Simulation summary

crystal; symmetry; system; method; result
W2MoCrC4; Pmm2; Pmm2 order with 22% unlike pairs; PBEsol; "DOS within ~0.4 eV of EF 0.232 states/eV per atom; energy relative to the Pmm2 ordering with 44% unlike pairs 0.069 meV/atom"
zincblende Si₀.₅Ge₀.₅; -; ε_biax = +2.4% in the (110) plane; GFN1-xTB (tight binding); lowest zone-center optical phonon frequency (negative if imaginary) 299.7 cm⁻¹